Calculated properties

With optB88-vdW, we obtain for As2 P1 Sb3 Sc6 [#12] (remark: doubtful: it includes the strain energy of another functional's geometry) an enthalpy of mixing ΔH_mix from the R-3m end members Sc2AsSb and Sc2PSb of 1.933 meV/atom.